Computed values

Compound  Symmetry  Method  Calculated minimum vertical band gap [eV]
CaTaVO6  F-43m  PBEsol  0.614